Simulation summary

rhombohedral RbLa<sub>2</sub>AgSe<sub>4</sub> (space group R-3m, #166) / hybrid DFT (HSE06) / calculated minimum vertical gap between the valence and conduction bands: 2.99 eV
rhombohedral HoAgSe<sub>2</sub> (space group R-3m, #166) / hybrid DFT (HSE06) (remark: 4f levels left out) / calculated minimum vertical gap between the valence and conduction bands: 2.85 eV
monoclinic LuBi(BO<sub>3</sub>)<sub>2</sub> (space group C2/m, #12) / hybrid DFT (HSE06) / calculated minimum vertical gap between the valence and conduction bands: 5.14 eV
monoclinic KLiBe<sub>2</sub>H<sub>6</sub> (space group C2, #5) / hybrid DFT (HSE06) / calculated minimum vertical gap between the valence and conduction bands: 6.47 eV